Simulation summary

r2SCAN+rVV10 run on perovskite-phase BaTiO3 with Sr occupying 6 of the Ba sites and Zr occupying 6 of the Ti sites in 8 formula units, single SQS cell, no applied stress, Cc space group (remark: not checked against measurements) finished: mean bond length of Ti = 1.949 Å, shortest bond of Ti = 1.833 Å, effective coordination number of Ti = 5.3, largest displacement of Ti from its ideal site = 0.17 Å, largest displacement of O from its ideal site = 0.51 Å
r2SCAN+rVV10 run on perovskite CaTiO3 with 1 Bi for Ca and 1 K for Ca in 8 formula units, lowest arrangement found, stress-free, space group Pmm2 (remark: not checked against measurements; functionals give different space groups) finished: mean bond length of Ti = 1.932 Å, shortest bond of Ti = 1.796 Å, effective coordination number of Ti = 5.4, largest displacement of Ti from its ideal site = 0.21 Å, largest displacement of O from its ideal site = 0.49 Å
r2SCAN+rVV10 run on cell of 16 TiO2 units in the α-PbO2 structure with 1 Ti exchanged for Y and 1 O for Cl, lowest-energy configuration found, zero stress, space group P1 (remark: not checked against measurements; the α-PbO2-type cell is partly reconstructed; the α-PbO2-type cell's phonons weren't tested) finished: mean bond length of Ti = 1.929 Å, effective coordination number of Ti = 5.1, mean bond length of Y = 2.250 Å, effective coordination number of Y = 6